First-principles data

PBEsol ΔSCF on HSE06 geometries predicts that a Ga atom (bonded to 3 N at 1.99 to 2.03 Å and 1 Si at 2.53 Å; 0.0 Å from the defect's centre; 0.5 Å into the Al0.25Ga0.75N from the interface at the metal face (0001) of Al0.25Ga0.75N) at a Ga dangling bond (backed by three N) (charge -1; 0.5 Å into the Al0.25Ga0.75N from the interface at the metal face (0001) of Al0.25Ga0.75N) in a stack of Si3N4/Al0.25Ga0.75N stack with interfaces on the polar Al0.25Ga0.75N faces (remark: atoms' shifts narrowly missed their lab check; one small model of the interface; the defect has rebonded away from its first site) has a XPS binding-energy shift of Ga 2p from the same atom's defect-free value of -0.40 eV, a Ga 2p ΔBE, initial-state part (with defect minus without, same atom) of -0.26 eV and a final-state component of the Ga 2p CLS vs. the same atom in the defect-free cell of -0.14 eV.
HSE06 predicts that the Au_Si defect in 4H-SiC (4H polytype, charge -2, spin 1/2, on the hexagonal site of Si, about Cs symmetry, nucleus: Si with 4 C at 1.80 to 1.91 Å, 3.07 Å from the atom with the most spin, mean of 2 alike) (remark: the isotropic part lacks core polarization) has a smallest-magnitude principal value of the ²⁹Si hyperfine tensor of -12.2 MHz, an intermediate-magnitude principal value of the ²⁹Si hyperfine tensor of -12.3 MHz and a ²⁹Si principal hyperfine coupling constant of largest magnitude of -14.1 MHz.
r2SCAN gives 3C-SiC:Se (F-43m, [Se] = 1.5×10²¹ cm⁻³, 3.12% of C sites) (periodic neutral impurities, r2SCAN lattice of the undoped host, spin-orbit coupling neglected) (remark: not checked against measurements) a shift of the lowest split CBM level upon doping of -0.650 eV, a spectral weight of the lowest sublevel of the split CBM of 32 %, a conduction band edge shift ΔEc on doping (second-lowest split level) of 0.033 eV and a CB-edge spectral weight in the 2nd-lowest split level of 66 %.
rev-vdW-DF2 predicts that the reaction Si2H6* + Cl* → SiH3SiH2* + HCl* on Si-terminated TaSi2(10-12) precovered with 9.2 Cl per nm² (1.53 nm² cell) (remark: this method missed its lab check on clean surfaces' barriers; the surface itself rearranges; the layer rearranges into a lower form than its reference; it may split as it lands; the layer rearranges into a higher form than its reference, and a lower one may exist; an adsorbed state may be short-lived; the layer has a lower arrangement that the search missed; the barrier may be too high, as the path starts above the reactants' lowest state; may include a further rebuilding of the surface; the layer is metastable) has an activation energy relative to the separately adsorbed reactants of 2.83 eV.